Computed values

titanium [P6_3/mmc], C atoms randomly occupying interstitial sites, 3.1 defects per 100 lattice sites; GGA-PBEsol; r.m.s. atomic displacement √⟨u²⟩ relative to the lattice sites: 0.04 angstrom; largest principal strain against the perfect crystal at equal volume (in any cell, uncertain by up to 2 points): 0.2 %; average number of titanium atoms coordinating an interstitial: 6